## MnSb2F12 (space group P-1), two-dimensional crystal, 1-layer
LAK results
ionisation energy: 8.5 eV

## (0001) aluminum(III) oxide surface (space group P3121), 8.3 Å thin film
DFT-r2SCAN results
ionisation energy: 7.3 eV

## (100) Cd3SeTe2 surface (space group Imm2), 4.5 Å thin film
HSE06@PBE results
ionisation energy: 5.9 eV

## CaSnF2I2 (space group P4mm), two-dimensional crystal, 1-layer
DFT (LDA) results
remark: doubtful
ionisation energy: 6.0 eV

## chromium(III) oxide chloride (space group Pmmn), two-dimensional crystal, 1-layer
LDA+U results
ionisation energy: 6.5 eV

## zinc-blende GaSb (space group F-43m), (110) surface, 8.8 Å film
DFT-PBE results
ionisation energy: 4.6 eV
measured: ionisation energy 4.79 eV (single crystal, (110) face, 1x1 surface)

## (10-10) β-copper monochloride surface, 13.3 Å thin film
DFT-PBEsol results
ionisation energy: 5.4 eV

## scheelite-type YAsO4 (space group I41/a), (001) surface, 8.4 Å film
DFT-r2SCAN results
ionisation energy: 7.7 eV

## (11-20) NaBeAs surface (space group P63/mmc), 7.6 Å thin film
SCAN results
ionisation energy: 4.7 eV

## (110) NaCl-type calcium monotelluride surface, 8.9 Å thin film
PBE+D3(BJ) results
ionisation energy: 4.4 eV

## In2TeSe (space group P63mc), sheet, 1 layer
LDA+SOC results
remark: doubtful
ionisation energy: 5.2 eV

## In2Al2PAs3 (space group Cm), (010) surface, 6.1 Å film
HSE06@PBE results
ionisation energy: 5.6 eV